{"compound": "gaseous C2F⁺", "system": "triplet, cation of: fluoroethynyl radical", "method": "B2GP-PLYP-D3(BJ)//ωB97X-D3(BJ)", "remark": "the singlet is spin-contaminated, so the true gap is probably about twice this", "electronic energy of the singlet state with respect to the triplet state [eV]": 0.31}
{"compound": "gaseous WFCl4⁻", "system": "triplet, anion of: tetrachlorofluorotungsten", "method": "PBE0-D3(BJ)//ωB97X-D3(BJ)", "remark": "the singlet is spin-contaminated, so the true gap is probably about twice this", "electronic energy of the singlet state with respect to the triplet state [eV]": 0.31}
{"compound": "gaseous TiMe2", "system": "name: dimethyltitanium", "method": "ωB97M-V//ωB97X-D3(BJ)", "remark": "the singlet is spin-contaminated, so the true gap is probably about twice this", "electronic energy of the singlet state with respect to the triplet state [eV]": 0.32}
{"compound": "gaseous Ti(NEt2)2", "system": "name: bis(diethylamido)titanium", "method": "r²SCAN-D4//ωB97X-D3(BJ)", "remark": "the singlet is spin-contaminated, so the true gap is probably about twice this", "electronic energy of the singlet state with respect to the triplet state [eV]": 0.34}
{"compound": "gaseous Fe(CO)4", "system": "name: tetracarbonyliron", "method": "r²SCAN-D4//ωB97X-D3(BJ)", "remark": "a ground state's spin is unsure", "electronic energy of the singlet state with respect to the triplet state [eV]": 0.29}
{"compound": "gaseous NiMe2", "system": "name: dimethylnickel", "method": "r²SCAN-D4//ωB97X-D3(BJ)", "remark": "a ground state's spin is unsure", "electronic energy of the singlet state with respect to the triplet state [eV]": -0.14}
{"compound": "gaseous CoBr(CO)3", "system": "name: bromotricarbonylcobalt", "method": "PBE0-D3(BJ)//ωB97X-D3(BJ)", "remark": "a ground state's spin is unsure", "electronic energy of the singlet state with respect to the triplet state [eV]": 0.43}
{"compound": "gaseous RhOCl", "system": "name: chlorooxorhodium", "method": "ωB97M-V//ωB97X-D3(BJ)", "remark": "the singlet is spin-contaminated, so the true gap is probably about twice this", "electronic energy of the singlet state with respect to the triplet state [eV]": 0.26}
{"compound": "gaseous Mo(EtCp)2H⁺", "system": "triplet, cation of: bis(ethylcyclopentadienyl)hydridomolybdenum", "method": "B2GP-PLYP-D3(BJ)//ωB97X-D3(BJ)", "remark": "a ground state's spin is unsure", "electronic energy of the singlet state with respect to the triplet state [eV]": -0.21}
{"compound": "gaseous WOBr⁻", "system": "triplet, anion of: bromooxotungsten", "method": "B2GP-PLYP-D3(BJ)//ωB97X-D3(BJ)", "remark": "the singlet is spin-contaminated, so the true gap is probably about twice this; a ground state's spin is unsure", "electronic energy of the singlet state with respect to the triplet state [eV]": 0.27}
{"compound": "gaseous WCl5(C2H4)⁻", "system": "triplet, anion of: pentachloro(ethylene)tungsten", "method": "r²SCAN-D4//ωB97X-D3(BJ)", "remark": "the singlet is spin-contaminated, so the true gap may differ much", "electronic energy of the singlet state with respect to the triplet state [eV]": 0.10}
{"compound": "gaseous WCp2", "system": "name: bis(cyclopentadienyl)tungsten", "method": "ωB97M-V//ωB97X-D3(BJ)", "remark": "the singlet is spin-contaminated, so the true gap is probably about twice this", "electronic energy of the singlet state with respect to the triplet state [eV]": 0.17}
{"compound": "gaseous VI3", "system": "name: vanadium triiodide", "method": "B2GP-PLYP-D3(BJ)//ωB97X-D3(BJ)", "remark": "the singlet is spin-contaminated, so the true gap is probably about twice this; an electronic state is unsure", "electronic energy of the singlet state with respect to the triplet state [eV]": 0.34}
{"compound": "gaseous ReCl4⁺", "system": "triplet, cation of: rhenium tetrachloride", "method": "r²SCAN-D4//ωB97X-D3(BJ)", "remark": "the singlet is spin-contaminated, so the true gap is probably about twice this", "electronic energy of the singlet state with respect to the triplet state [eV]": 0.31}
{"compound": "gaseous PtOBr⁻", "system": "triplet, anion of: bromooxoplatinum", "method": "B2GP-PLYP-D3(BJ)//ωB97X-D3(BJ)", "remark": "the singlet is spin-contaminated, so the true gap is probably about twice this", "electronic energy of the singlet state with respect to the triplet state [eV]": 0.29}
{"compound": "gaseous Zr(NEt2)⁻", "system": "triplet, anion of: (diethylamido)zirconium", "method": "PBE0-D3(BJ)//ωB97X-D3(BJ)", "remark": "the singlet is spin-contaminated, so the true gap is probably about twice this", "electronic energy of the singlet state with respect to the triplet state [eV]": 0.20}